{"compound": "PtSb", "space_group": "P63/mmc", "system": "fixed PtBi cell", "method": "r2SCAN", "average DOS within approximately ±0.2 eV of the Fermi level [states/eV per atom]": 0.484, "mean carrier speed at the Fermi energy [10⁵ m/s]": 8.155}
{"compound": "SnCdSTe", "space_group": "R3m", "system": "fixed PbCdSTe cell", "method": "revPBE+U", "remark": "doubtful", "average DOS within approximately ±0.2 eV of the Fermi level [states/eV per atom]": 0.053}